Simulation summary

Calculations on ScFr3F6 (space group I4/m, #87) (same cell size and shape as Fr3LuF6) with DFT-r2SCAN yield a static dielectric constant of 11.9.
Calculations on Ca2Ba2O2SeTe (space group P3m1, #156) with r2SCAN+D3(BJ) yield a static dielectric constant of 10.1.
With DFT-PBEsol, we obtain for SnPbSc2O6 (space group R3, #146) a static dielectric constant of 23.0.
Calculations on CsNaLiF3 (space group I4mm) with DFT-r2SCAN yield a static dielectric constant of 27.8.
Calculations on AlGaInBAs4 (space group I-4, #82) with DFT-PBEsol (remark: doubtful) yield a static dielectric constant of 15.0.
In experiments on unstrained LaScO3 (Pnma), the static permittivity is 30 (298 K). With r2SCAN+D3(BJ)-ATM, we obtain for orthorhombic LaScO3 (space group Pnma) (+2.4% uniaxial strain along [010]) a static dielectric constant of 30.9.
Calculations on BiBa4Te2Br (space group I4/mmm, #139) with GAM (remark: doubtful) yield a static dielectric constant of 17.1.
Calculations on AlGaAs2 (space group Cm, #8) with DFT-PBEsol (remark: doubtful) yield a static dielectric constant of 13.2.
With DFT-PBEsol, we obtain for cesium hexafluoroaurate(V) (space group R-3, #148) (-3% biaxial strain in (10-10), no Poisson relaxation) a static dielectric constant of 4.7.
Calculations on KGaO2 (space group I-42d) with DFT-PBEsol yield a static dielectric constant of 9.0.
Calculations on PdNa2O3 (space group C2/m, #12) with DFT-PBEsol yield a static dielectric constant of 11.3.
With r2SCAN+D3(BJ)-ATM, we obtain for beryllium peroxide (space group Pa-3, #205) a static dielectric constant of 14.8.
With DFT-PBEsol, we obtain for RbK3Ge2As4 (space group Cm, #8) (under uniaxial strain of +2% in the [100] direction, other dimensions fixed) (remark: doubtful) a static dielectric constant of 12.6.
Calculations on AgYO2 (space group P63/mmc, #194) with DFT-r2SCAN yield a static dielectric constant of 9.9.
Calculations on TaRbSe2 (space group P-6m2, #187) with DFT-PBEsol (remark: doubtful) yield a static dielectric constant of 14.3.
With DFT-r2SCAN, we obtain for SrSb2SnO6 (space group R3, #146) (remark: doubtful) a static dielectric constant of 7.1.
With r2SCAN+D3(BJ)-ATM, we obtain for IrLiSe2 (space group P-3m1, #164) (same cell size and shape as LiIrS2) (remark: doubtful) a static dielectric constant of 17.1.
With DFT-r2SCAN, we obtain for La2TeSeO6F2 (space group P1, #1) a static dielectric constant of 8.8.
With r2SCAN+D3(BJ)-ATM, we obtain for KRb4H5 (space group R-3m, #166) a static dielectric constant of 7.2.
With DFT-PBEsol, we obtain for CdBa2O3 (space group C2/c, #15) a static dielectric constant of 23.0.
With DFT-PBEsol, we obtain for CdCa2P2 (space group P3m1, #156) (remark: doubtful) a static dielectric constant of 17.2.
Calculations on MoN2 (space group P6422) with DFT-r2SCAN (remark: doubtful) yield a static dielectric constant of 57.0.
Calculations on Al2CuLiSeTe3 (space group P1, #1) with DFT-PBEsol yield a static dielectric constant of 9.8.
With r2SCAN+D3(BJ)-ATM, we obtain for ZnCu2I4 (space group I-42m, #121) a static dielectric constant of 6.6.
With DFT-r2SCAN, we obtain for InSrClBr2 (space group P21/m, #11) a static dielectric constant of 10.5.
Calculations on CaLi2I4 (space group Cmmm, #65) with r2SCAN+D3(BJ) yield a static dielectric constant of 15.1.
Calculations on RbCdInI6 (space group P312) with DFT-r2SCAN yield a static dielectric constant of 8.1.
With DFT-r2SCAN, we obtain for Ag2Sc2Ba2Te5Se (space group Amm2, #38) (remark: doubtful) a static dielectric constant of 25.9.
With DFT-PBEsol, we obtain for RuTiTe (space group F-43m, #216) (same cell size and shape as TiFeTe) a static dielectric constant of 26.3.
With DFT-r2SCAN, we obtain for Zn5S2SeTe2 (space group Cm) a static dielectric constant of 9.9.
Calculations on MgBaO2 (space group Pnma, #62) with DFT-PBEsol yield a static dielectric constant of 19.0.
Calculations on MgCaS2 (space group P4/mmm, #123) with DFT-PBEsol yield a static dielectric constant of 21.2.